- rhombohedral Bi<sub>3</sub>Se<sub>4</sub> [R-3m, no. 166]: r2SCAN+rVV10 density 7.69 g/cm³, energy above competing phases 76 meV/atom, cohesive energy 2.98 eV/atom, states at Fermi level 0.37 per eV per atom
- rhombohedral Rh<sub>3</sub>Lu<sub>2</sub>Ge [R-3m, no. 166]: r2SCAN volume 17.0 Å³/atom